Ta replacing Nb (site 1 of 2) in WNbS4 (Cm) (1/6 substitution) was studied in r2SCAN meta-GGA, where its density of states within about 0.4 eV of the Fermi level equals 0.348 states/eV per atom.
Ti5Zr5Ge6 (Amm2) was studied in r2SCAN meta-GGA, where its density of states within about 0.4 eV of the Fermi level equals 0.584 states/eV per atom.
ZnCuPt2 (I4/mmm) was studied in r²SCAN+SOC, where its density of states within about 0.4 eV of the Fermi level equals 0.417 states/eV per atom.
Within r2SCAN meta-GGA, W2Fe3P (P63/mmc) is found to have a density of states within about 0.4 eV of the Fermi level of 0.677 states/eV per atom, a spin polarisation near the Fermi level of -11.88 % and a largest spin moment on one atom of 2.521 μB.
Within WC, Si replacing Al in AlCu2S3 (Cc) (1/6 substitution) is found to have a density of states within about 0.4 eV of the Fermi level of 0.476 states/eV per atom.
Within DFT-LDA, In replacing Ag in Cu4AgU (F-43m) (x_In = 25%) (remark: not the ground state) is found to have a density of states within about 0.4 eV of the Fermi level of 1.468 states/eV per atom, a spin polarisation near the Fermi level of 77.42 %, a net spin moment of the cell of 6.283 μB and a largest spin moment on one atom of 1.527 μB.
Neutral Ne at an interstitial site in In2Mg6N (P4/mmm) (36 atoms per supercell) was studied in DFT (PBEsol), where its density of states within about 0.4 eV of the Fermi level equals 0.326 states/eV per atom.
Te replacing S (next to 2 Mo and 1 Ta) in MoNbTa2S8 (Pmm2) (1/16 substitution) was studied in DFT-LDA, where its density of states within about 0.4 eV of the Fermi level equals 0.581 states/eV per atom.
Within r²SCAN+SOC, WRb2ClBr5 (I4mm) is found to have a density of states within about 0.4 eV of the Fermi level of 0.658 states/eV per atom.
AlIn2As2Sb (C2/m) was studied in r2SCAN meta-GGA, where its density of states within about 0.4 eV of the Fermi level equals 0.396 states/eV per atom.
Within r2SCAN meta-GGA, Zn3Sr3Si2Ge (R32) is found to have a density of states within about 0.4 eV of the Fermi level of 0.306 states/eV per atom, a shear modulus (Hill average) of 39.82 GPa, a Young's modulus (Hill average) of 95.81 GPa, an energy of mixing from SrZnSi and SrZnGe in the P-6m2 structure of -0.310 meV/atom, a Poisson's ratio (Hill average) of 0.203 and a longitudinal speed of sound in a polycrystal of 4.881 km/s.
Within OFR2, Sr3Au4Al2 (C2/m) is found to have a density of states within about 0.4 eV of the Fermi level of 0.544 states/eV per atom.
Sb5Se8 (F-43m) was studied in rev-vdW-DF2, where its density of states within about 0.4 eV of the Fermi level equals 0.228 states/eV per atom.
Cu2VSe3S (Cm) was studied in rev-vdW-DF2, where its density of states within about 0.4 eV of the Fermi level equals 0.596 states/eV per atom and its energy of mixing from Cu2VS4 and Cu2VSe4 in the P-42m structure equals -3.230 meV/atom.
Neutral interstitial C in Hf4BC3 (Pm-3m) (32 atoms per supercell) was studied in DFT (PBEsol), where its density of states within about 0.4 eV of the Fermi level equals 0.214 states/eV per atom.
Within r2SCAN meta-GGA, Ga substituting for Zn (site 1 of 3) in Sr2Ag3Zn4Sn (C222) (1 in 12) is found to have a density of states within about 0.4 eV of the Fermi level of 0.427 states/eV per atom.
Bi5Sn2Ba4 (P2/m) was studied in AM05, where its density of states within about 0.4 eV of the Fermi level equals 0.505 states/eV per atom.
Within r2SCAN meta-GGA, a neutral vacant Cu site in In3CuAgAu (C2/m) (36 atoms per supercell) is found to have a density of states within about 0.4 eV of the Fermi level of 0.331 states/eV per atom.
Within r²SCAN+D3(BJ)-ATM, Nb3Ti4 (P2_1/m) is found to have a density of states within about 0.4 eV of the Fermi level of 1.440 states/eV per atom.
Within HSE06 hybrid DFT, a neutral Pd-on-Sc antisite defect in CuPdSc2 (Fm-3m) (32 atoms per supercell) is found to have a density of states within about 0.4 eV of the Fermi level of 0.527 states/eV per atom.
FeMn4Ge3 (P-31m) was studied in DFT-LDA, where its density of states within about 0.4 eV of the Fermi level equals 0.632 states/eV per atom, its spin polarisation near the Fermi level equals -35.07 % and its largest spin moment on one atom equals 3.340 μB.
Within r2SCAN meta-GGA, a neutral vacant Au site in Al4AuPdBa2 (Amm2) (32 atoms per supercell) is found to have a density of states within about 0.4 eV of the Fermi level of 0.488 states/eV per atom.
Within r²SCAN+rVV10, a neutral vacant Cu site in Cu2CaSrP2 (P-3m1) (24 atoms per supercell) is found to have a density of states within about 0.4 eV of the Fermi level of 0.163 states/eV per atom.
Within optPBE-vdW, Ag replacing Ni in Ni2B (I4/mcm) (1/16 substitution) is found to have a density of states within about 0.4 eV of the Fermi level of 0.643 states/eV per atom.